LDA gives α-In2Se3-type monolayer GaInTe3 (Te-Ga-Te-In-Te, bottom to top) (relaxed from a polar start, fourfold metal below and sixfold above) (remark: not checked against measurements) a cell parameter a of 4.168 Å, a thickness from atomic positions (z_max − z_min) of 7.01 Å, a vertical position of the middle anion relative to the mean of the two metal heights (positive up) of 0.370 Å, a vertical 2D polarization (up is positive) of -8.16 pC/m and an electrostatic potential jump across the slab, top minus bottom vacuum of -0.921 V. r2SCAN+rVV10 gives the reaction Hf* + F* + Si(CH3)3(OCH3)(g) → Hf(OCH3)* + SiF(CH3)3(g) at a top Hf atom (originally bonded to 6 F) on (-111) surface of HfF4 (1.78 nm² cell) (remark: not checked against measurements) a reaction energy of the ligand's uptake of -0.49 eV. PBEsol predicts that rutile TiO2 with 1 Ti replaced by In and 1 by Sb in a supercell of 16 formula units (lowest arrangement found, stress-free, space group Cm) (remark: not checked against measurements; the rutile cell can't hold a distortion that may lower it) has an ω_min of the optical phonons at Γ (48-atom cell, nonanalytic term excluded) of 20 1/cm and a maximum zone-center optical frequency ω_max for the 48-atom cell excluding LO-TO splitting of 796 1/cm. r2SCAN+rVV10 predicts that the band of the antisymmetric Ti-N stretch of NH bonded to three Ti (mixed with the Ti-N stretch of NH bonded to three Ti; 19 modes per cell) on TiN(111), with a full layer of NH in the places of the next N (0.9 nm² cell) (remark: such values missed their lab check in r2SCAN+rVV10; an idealized termination; less sure, as it couples to atoms that were held) has a harmonic frequency ω of the band's lowest-frequency mode of 405 1/cm and an ω_harm (highest mode of the band) of 481 1/cm. r2SCAN+rVV10 on rev-vdW-DF2 geometries gives an ordered monolayer of the amine C18H39N (R-NH2 → RNH2*, R = octadecyl) on clean Cu(110) (5.58 molecules per nm², 1 per cell) (remark: not checked against measurements) a WF of the uncoated surface of 4.55 eV. r2SCAN+rVV10 predicts that a C atom (in C12H29O4Zr; bonded to 3 H and C; one of 8 alike) of reacted Zr(OiPr)4 (turned into C12H29O4Zr (with H from the slab, on O)) on low-cristobalite SiO2 (101) facet terminated by single silanols at 4.9/nm² (coverage 0.61 per nm²) (remark: other products may be lower) has a C–H bond length of 1.09 Å, a bond length d(C-C) of 1.52 Å and a z coordinate relative to the highest non-hydrogen atom of the slab without adsorbate of 5.2 Å. LAK on r2SCAN geometries gives an O atom (bonded to 2 In and 1 Ga; 2.90 Å from the defect) at interstitial H (charge +1; as a hydroxyl; nearest metals Ga at 2.3 Å, Ga at 2.4 Å, Ga at 2.7 Å, Ga at 2.8 Å and In at 2.9 Å) in amorphous indium gallium oxide with an atomic In:Ga ratio of 1:1 (remark: such values missed their lab check; a learned potential made the glass) a C_Q (e²qQ/h) of ¹⁷O of 4.97 MHz. rev-vdW-DF2//r2SCAN+rVV10 gives the reaction Al* + F* + H(Me2amd)(g) → Al(Me2amd)* + HF(g) (Me2amd = N,N'-dimethylacetamidinate) at a top Al atom (originally bonded to 6 F) on α-AlF3(01-12) at its sixfold site (1.92 nm² cell) (remark: not checked against measurements) a reaction energy of the ligand's uptake of -0.82 eV. RPBE on r2SCAN geometries predicts that one impact of a neutral 15 eV Ar atom on (100)-oriented silicon with 13.5 × 10¹⁴ fluorine atoms/cm² added to its bare p(2×2) asymmetric-dimer surface (incident along the normal, aimed at a point 0.1 Å from the highest atom, which is F, on a line that passes 0.10 Å from F 1.0 Å above the top and 1.01 Å from Si 0.2 Å below the top, slab at 0 K, at the moment of the greatest force on the projectile) (remark: not checked against measurements; one trajectory, not a mean) has an E_pot − E_pot(slab at rest, projectile at ∞) of 6.20 eV. r2SCAN+rVV10 predicts that an O dangling bond (backed by one Hf) with added H near the interface of amorphous HfO2 on monolayer WS2 (2.0 Å into the amorphous HfO2 from interface 1) (remark: one site in one model; a lower structure may be missing; not checked against measurements) has a passivation reaction energy (negative if exothermic) exchanging atoms with H2 molecules at a Fermi level at mid-gap of monolayer WS2 of -2.07 eV. RPBE on r2SCAN geometries gives Ti on Si's site in NiSi2 (Fm-3m) (remark: not checked against measurements) a solution energy of Ti relative to bulk Ti and bulk Si of -0.56 eV. rev-vdW-DF2 predicts that the reaction Ru(CH3)Cp(CO)2* → Ru(CH2)Cp(CO)2* + H* on Ru(0001) precovered with 1.9 (Cp) per nm² (1.59 nm² cell) has a carbon-hydrogen distance in the activated complex (bond being broken) of 1.49 Å, an abs(ν_imag) at the TS, rigid slab of 752 1/cm, a net charge on the adsorbate at the saddle point (Bader partitioning) of -1.23 e and a ZPE difference between transition state and initial state of -0.15 eV.